DFT results

Q: What does PBEsol give for ordered Sc₀.₆₂₅Ga₀.₃₇₅N (Cmm2) (remark: doubtful)?
A: The m_e* is 0.44 m0.

Task: estimate the r2SCAN result for Fr₂NaLiSe₂ (francium sodium lithium selenide) (P-4m2).
Answer: threshold energy for strong absorption (10 per micrometer) 3.554 eV, optical reflectance for 589 nm light 14.62 %, refractive index at 589 nm 2.238, extinction coefficient k at 589 nm 0.000, refractive index at 193 nm 1.572 and extinction coefficient k at 193 nm 1.276

Q: What does SG4 give for MgNb₂O₅ (magnesium niobium oxide) (Cmcm)?
A: The cell volume per atom is 12.3 A^3/atom.

Task: estimate the OFR2 result for In₃PAs₂ (P4/mmm).
Answer: electronic density of states near the Fermi level (within about 0.2 eV) 0.435 states/eV per atom